{"compound": "half-Heusler MgAuSn", "method": "DFT (r2SCAN)", "interband ε2 (0.5 eV)": 21, "interband ε2 (0.75 eV)": 11, "interband ε2 (1 eV)": 25, "interband ε2 (1.25 eV)": 9.8, "interband ε2 (1.5 eV)": 5.0, "interband ε2 (2 eV)": 2.3}